Ti5W4Al (space group P4/mmm) by SevenNet-l3i5 (machine-learned potential) → isotropic shear modulus μ (Hill approximation) 45.38 GPa, isotropic Young's modulus in the Voigt–Reuss–Hill (VRH) scheme 125.1 GPa, C11 230.0 GPa, C12 158.3 GPa, C13 144.0 GPa, C33 199.6 GPa
tetragonal As3 Ba2 Pd2 Pt2 (space group #119), on the lattice of Ba2Pt2Pd2P3 by r2SCAN meta-GGA → isotropic shear modulus μ (Hill approximation) 44.25 GPa, isotropic Young's modulus in the Voigt–Reuss–Hill (VRH) scheme 120.2 GPa, C11 190.3 GPa, C12 108.3 GPa, C13 114.2 GPa, C33 221.7 GPa
NiAs-type IrSn by MACE-MPA-0 (machine-learned potential) → isotropic shear modulus μ (Hill approximation) 55.05 GPa, isotropic Young's modulus in the Voigt–Reuss–Hill (VRH) scheme 148.9 GPa, C11 194.7 GPa, C12 136.9 GPa, C13 140.4 GPa, C33 334.6 GPa
hexagonal cadmium(II) selenide (CdSe) (space group #194), started as C2/m by r²SCAN+D3(BJ) → isotropic shear modulus μ (Hill approximation) 14.63 GPa, isotropic Young's modulus in the Voigt–Reuss–Hill (VRH) scheme 40.43 GPa, C11 84.95 GPa, C12 67.33 GPa, C13 36.19 GPa [measured: CdSe (P63mc): shear modulus 15 GPa (polycrystal, 298 K), Young's modulus 42 GPa]
rhombohedral La2 Mg3 O6 (space group #160) by SevenNet-l3i5 (machine-learned potential) (remark: doubtful: the cell is unstable against strain in DFT) → isotropic shear modulus μ (Hill approximation) 28.27 GPa, isotropic Young's modulus in the Voigt–Reuss–Hill (VRH) scheme 77.12 GPa, C11 134.2 GPa, C12 77.96 GPa, C13 68.56 GPa, C33 152.6 GPa
C16H4F6P2Te2 (space group P-1) by r²SCAN+D3(BJ) → isotropic shear modulus μ (Hill approximation) 5.24 GPa, isotropic Young's modulus in the Voigt–Reuss–Hill (VRH) scheme 13.51 GPa, Poisson's ratio (Voigt–Reuss–Hill average) 0.288
cubic Cs4 Mo1 S4 (space group #215) by MACE-MPA-0 (machine-learned potential) → isotropic shear modulus μ (Hill approximation) 8.11 GPa, isotropic Young's modulus in the Voigt–Reuss–Hill (VRH) scheme 20.10 GPa, C11 23.61 GPa, C12 7.49 GPa, C44 8.14 GPa, Poisson's ratio (Voigt–Reuss–Hill average) 0.240
trigonal C4 Mo2 Ta1 W1 (space group #156) by MACE-MPA-0 (machine-learned potential) → isotropic shear modulus μ (Hill approximation) 151.4 GPa, isotropic Young's modulus in the Voigt–Reuss–Hill (VRH) scheme 402.1 GPa, C11 609.6 GPa, C12 257.3 GPa, C13 266.4 GPa, C33 724.7 GPa
hexagonal Ba2 Co1 Pt1 Sb2 (space group #187) by MACE-MPA-0 (machine-learned potential) → isotropic shear modulus μ (Hill approximation) 20.61 GPa, isotropic Young's modulus in the Voigt–Reuss–Hill (VRH) scheme 54.13 GPa, C11 92.74 GPa, C12 61.63 GPa, C13 19.58 GPa, C33 68.46 GPa
hexagonal Cr1 P1 V1 (space group #189) by MACE-MPA-0 (machine-learned potential) → isotropic shear modulus μ (Hill approximation) 99.94 GPa, isotropic Young's modulus in the Voigt–Reuss–Hill (VRH) scheme 257.8 GPa, C11 375.2 GPa, C12 154.7 GPa, C13 157.2 GPa, C33 219.4 GPa
MgCd4Zn2Te7 (space group Imm2) by PET-MAD-S 1.6 (machine-learned potential) → isotropic shear modulus μ (Hill approximation) 15.46 GPa, isotropic Young's modulus in the Voigt–Reuss–Hill (VRH) scheme 41.06 GPa, Poisson's ratio (Voigt–Reuss–Hill average) 0.328, aggregate compressional wave velocity V_P 3.347 km/s, shear sound speed (polycrystalline) 1.693 km/s, Debye temperature from elastic constants 176.3 K
tetragonal Co3 Cu5 Ni1 Pt1 (space group #99) by EAM (force field) → isotropic shear modulus μ (Hill approximation) 59.57 GPa, isotropic Young's modulus in the Voigt–Reuss–Hill (VRH) scheme 158.1 GPa, C11 255.9 GPa, C12 74.28 GPa, C13 128.9 GPa, C33 194.3 GPa